r²SCAN+rVV10 run on Ga-adatom-stabilized clean GaN(0001)-(2×2) surface, reaction PH3(g) → PH2* + H* (dissociative adsorption; PH2 goes to the Ga rest atom and H to the Ga adatom) at an adatom and the nearest rest atom (bare Ga and bare Ga), slab model with a 1.05 nm² lateral cell finished: P–Ga distance for the bond formed in the reaction, in the product = 2.35 Å, H–Ga distance for the bond formed in the reaction, in the product = 1.82 Å